DFT results

Within HSE06 hybrid DFT, the point defect $\mathrm{Ge_{P}}$ (site 2 of 2) in Ga$_5$AlP$_2$As$_4$ [P3m1] (on 1 of 8 sublattice sites) (remark: doubtful) is found to have a total spin magnetic moment of the cell of 0.000 Bohr magnetons and a maximum site-projected spin moment of 0.000 Bohr magnetons.
The point defect $\mathrm{Zn_{Al}}$ in AlSCl [P2$_1$/m] (on 1 of 8 sublattice sites) was studied in rVV10, where its total spin magnetic moment of the cell equals 1 Bohr magnetons and its maximum site-projected spin moment equals 0.381 Bohr magnetons.
The point defect $\mathrm{Ti_{Bi}}$ (6-fold site) in Bi$_2$Se$_2$ClI [P3m1] (on 1 of 8 sublattice sites) was studied in r2SCAN+D3(BJ), where its total spin magnetic moment of the cell equals 1 Bohr magnetons and its maximum site-projected spin moment equals 0.899 Bohr magnetons.
Within r2SCAN meta-GGA, the neutral point defect $\mathrm{V_{Sn}}$ in Mg$_3$ZnSn$_2$O$_8$ [Imm2] (cell size N$_{atoms}$ = 28) is found to have a total spin magnetic moment of the cell of 4 Bohr magnetons and a maximum site-projected spin moment of 0.809 Bohr magnetons.
Within DFT (PBEsol), the point defect $\mathrm{Pt_{Si}}$ in C40 chromium disilicide [P6$_2$22] (on 1 of 18 sublattice sites) (remark: doubtful: the moment doesn't fit the electron count, so bands are partly filled on this k-mesh) is found to have a total spin magnetic moment of the cell of 1.463 Bohr magnetons and a maximum site-projected spin moment of 0.196 Bohr magnetons.
Mn substituting for Tl (9-fold site) in Tl3FeCl5 [Fmmm] (1 in 12) was studied in PBEsol+SOC, where its total spin magnetic moment of the cell equals 19.99 Bohr magnetons, its maximum site-projected spin moment equals 4.258 Bohr magnetons and its largest magnitude of the atomic orbital moment μ$_L$ equals 0.181 Bohr magnetons.
The point defect $\mathrm{Nb_{Al}}$ (site 3 of 3) in aluminum tetraoxycarbide [Cmc2$_1$] (4.17% Nb-doped) was studied in TM, where its total spin magnetic moment of the cell equals 2.001 Bohr magnetons.
A neutral B interstitial in InAl2B3N6 [Cm] (36-atom cell) was studied in r2SCAN meta-GGA, where its total spin magnetic moment of the cell equals 1 Bohr magnetons and its maximum site-projected spin moment equals 0.166 Bohr magnetons.